Computed values

PET-OMat-S (machine-learned potential) gives InGaAs<sub>2</sub> (No. 156) a formation energy of -0.25 eV per atom.

When GeSb2Te4 (layered tetradymite-like, R-3m) is measured, the formation enthalpy is -79.14 kJ/mol (298 K, silver-saturated, extrapolated from 455-505 K, EMF of galvanic cells). vdW-DF2 gives GeSb2Te4 (R3m) (remark: doubtful: it includes the strain energy of another functional's geometry) a formation energy of 0.01 eV per atom.

PBE+D3(BJ) gives CdZn<sub>5</sub>S<sub>4</sub>Se<sub>2</sub> (No. 8) (remark: doubtful: it includes the strain energy of another functional's geometry) a formation energy of -0.75 eV per atom.

PET-OMAD-S (machine-learned potential) predicts that Mg<sub>2</sub>SnSiN<sub>4</sub> (No. 7) has a formation energy of -0.87 eV per atom.

GGA-PBE gives Y<sub>3</sub>C<sub>2</sub>Br (No. 164) (remark: doubtful: it includes the strain energy of another functional's geometry) a formation energy of -0.90 eV per atom.

MACE-MPA-0 (machine-learned potential) gives ScInSiGeO<sub>7</sub> (No. 1) a formation energy of -2.55 eV per atom.

PBE+D4 predicts that InGa<sub>3</sub>C<sub>6</sub>N<sub>12</sub> (No. 146) (remark: doubtful: it includes the strain energy of another functional's geometry) has a formation energy of -0.04 eV per atom.

DFT-LDA predicts that Hf<sub>2</sub>ZrC<sub>3</sub> (No. 71) has a formation energy of -0.99 eV per atom.

GGA-PBEsol predicts that SnSSe (No. 74) has a formation energy of -0.40 eV per atom.

As measured, AuIn (phase not stated) has a formation enthalpy of -10.8 kcal/mol (298.15 K). PET-MAD-S 1.6 (machine-learned potential) gives AuIn (No. 6) a formation energy of -0.17 eV per atom.

r2SCAN+rVV10 predicts that a two-dimensional crystal of 10H-PbI<sub>2</sub> (No. 156) (1-layer slab) (remark: doubtful: it includes the strain energy of another functional's geometry) has a formation energy of -0.94 eV per atom.

r²SCAN gives HfZrC<sub>2</sub> (No. 166) a formation energy of -1.10 eV per atom.

WC gives Mg2Cd2SSeTe2 (Pmm2) (remark: doubtful: it includes the strain energy of another functional's geometry) a formation energy of -0.76 eV per atom.

SevenNet-l3i5 (machine-learned potential) gives TiNbS<sub>4</sub> (No. 65) a formation energy of -1.02 eV per atom.

PET-MAD-S 1.6 (machine-learned potential) predicts that W<sub>2</sub>Si<sub>3</sub>C<sub>5</sub> (No. 156) has a formation energy of 0.13 eV per atom.

DFT-LDA predicts that a two-dimensional crystal of ScGe<sub>2</sub>SbS<sub>5</sub> (No. 156) (1-layer slab) (remark: doubtful: it includes the strain energy of another functional's geometry) has a formation energy of -0.83 eV per atom.

Measurements on Al2O3 (hexagonal, R-3c) find a formation enthalpy of -1675 kJ/mol (298.15 K). PBE+D3 gives θ-Al2O3 (C2/m) (remark: doubtful: it includes the strain energy of another functional's geometry) a formation energy of -3.08 eV per atom.

PBE+D3(BJ) gives monoclinic Pt2SSeTe2 (Pm) a formation energy of -0.39 eV per atom.

r²SCAN gives TiNiAl<sub>2</sub> (No. 139) (remark: doubtful: it includes the strain energy of another functional's geometry) a formation energy of -0.36 eV per atom.

GGA-PBE predicts that YInSc<sub>4</sub>Ga<sub>2</sub>N<sub>8</sub> (No. 21) has a formation energy of -1.04 eV per atom.

MACE-MPA-0 (machine-learned potential) gives Ge4Te3S (R3m) a formation energy of -0.14 eV per atom.

PET-OMAD-S (machine-learned potential) predicts that CdZn<sub>2</sub>Se<sub>3</sub> (No. 156) has a formation energy of -0.62 eV per atom.

PET-MAD-S 1.6 (machine-learned potential) predicts that BaSr<sub>2</sub>Pt<sub>3</sub>Sb<sub>3</sub> (No. 155) has a formation energy of -1.08 eV per atom.

PET-OMat-S (machine-learned potential) gives A15 Nb<sub>3</sub>Ga a formation energy of -0.17 eV per atom.

As measured, NaBr (Fm-3m) has a formation enthalpy of -361 kJ/mol (cubic, 298 K). r²SCAN gives rock-salt NaBr (No. 225) a formation energy of -1.91 eV per atom.

r²SCAN predicts that a two-dimensional crystal of Y<sub>2</sub>C<sub>2</sub>IBr (remark: doubtful: it includes the strain energy of another functional's geometry) has a formation energy of -1.28 eV per atom.

r²SCAN gives a two-dimensional crystal of WMoS<sub>3</sub>Se (No. 8) (1-layer slab) (remark: doubtful: it includes the strain energy of another functional's geometry) a formation energy of -0.89 eV per atom.

LAK predicts that SnPbSi<sub>2</sub> (No. 156) has a formation energy of 0.37 eV per atom.

WC predicts that tetragonal double perovskite Sr<sub>2</sub>GaSbO<sub>6</sub> (remark: doubtful: it includes the strain energy of another functional's geometry) has a formation energy of -2.28 eV per atom.

PET-OMAD-S (machine-learned potential) gives AuIn<sub>2</sub>Sb<sub>2</sub> (No. 13) a formation energy of -0.05 eV per atom.

AM05 predicts that Ni8TiGeSi6 (R3) has a formation energy of -0.54 eV per atom.

GGA-PBEsol predicts that La<sub>2</sub>Ru<sub>6</sub>SiGe<sub>3</sub> (No. 187) has a formation energy of -0.48 eV per atom.